DFT results

1. amorphous SiO2 with 4.1 OH per nm², reaction Ru(tmm)(CO)3 → Ru(tmm)(CO)2* + CO (Ru(tmm)(CO)3 = tricarbonyl(trimethylenemethane)ruthenium) at a full inhibitor layer of 1,3-dimethylimidazol-2-ylidene (bound by IMe + H* → C5H9N2*; 0.7 per nm²), 1.45 nm² cell: HSE06-D3(BJ)//r2SCAN+rVV10 (remark: not checked against measurements; from a constrained structure, not a true saddle; one patch of a glass that a learned potential made; the slab has a lower form) transition-state energy (relative to the separated reactants) 1.02 eV, activation barrier (from the adsorbed state) 1.75 eV, shift of the transition-state energy by the inhibitor (inhibited less uninhibited surface, each at its best site) 0.07 eV
2. Ru(0001) (clean surface), reaction [C7H5O]* + Ru(EtCp)2 → EtCp* + [C7H5O]Ru(EtCp)* (Ru(EtCp)2 = bis(ethylcyclopentadienyl)ruthenium) at a full inhibitor layer of benzaldehyde (bound by benzaldehyde → C7H5O* + ½ H2; 2.5 per nm²), less one molecule per cell,, 1.57 nm² supercell: r2SCAN+rVV10 (remark: not checked against measurements) transition-state energy (relative to the separated reactants) 1.61 eV, activation barrier (from the adsorbed state) 2.84 eV, reaction energy (from the separated reactants to the adsorbed products) 0.58 eV
3. amorphous Si3N4 film surface with NH2 and NH site densities of 4.3 and 4.3 nm⁻², respectively, reaction MeSO3H → O3SMe* + H* (by O-H scission, opening one of the surface's Si-N bonds; MeSO3H = methanesulfonic acid), 1.16 nm² supercell: r2SCAN+rVV10 (remark: this method missed its lab check on barriers; a higher saddle may lie on the way; its edge-sharing tetrahedra may be unusually reactive; one patch of a glass that a learned potential made; the slab has a lower form) transition-state energy (relative to the separated reactants) -1.24 eV, largest barrier from a minimum on the path itself 0.39 eV
4. amorphous Al2O3 surface with an OH density of 7.2 nm⁻², reaction [CHO2]* + Mo(CO)6 → [CHO2]Mo(CO)5* + CO at a full inhibitor layer of HCOOH (bound by HCOOH + OH* → CHO2* + H2O; 4.5 per nm²), 1.11 nm² supercell: rev-vdW-DF2//r2SCAN+rVV10 (remark: not checked against measurements; one patch of a glass that a learned potential made; the slab has a lower form) transition-state energy (relative to the separated reactants) 0.85 eV, activation barrier (from the adsorbed state) 1.28 eV, reaction energy (from the separated reactants to the adsorbed products) 0.32 eV, reaction energy (from the separated reactants to the separated products) 0.41 eV